Crystal & Symmetry & Method & Result \\
\hline
orthorhombic ordered CuTe$_{0.25}$S$_{0.75}$ & Pmn2$_{1}$ & r2SCAN & phonon mean free path at 50% cumulative lattice thermal conductivity at 300 K (BTE, r2SCAN) 47.4 nm; four-phonon contribution to the total scattering rate of heat-carrying phonons at 300 K (BTE, r2SCAN) 20.6 % \\
orthorhombic HfPdAu$_{2}$ & Pmmn & r2SCAN & shear modulus 54 GPa; elastic modulus (E) 146 GPa \\